DFT results

crystal	symmetry	case	method	mean-field T_N from linear-response exchange constants [K]	linear-response Curie–Weiss temperature ΘCW [K]	spin-wave bandwidth (linear response) [meV]	linear-response magnon speed [km s⁻¹]
orthorhombic Ni4CrCl10	Pnnm	transition: Néel	r2SCAN+U linear response	205	-174	65	15.1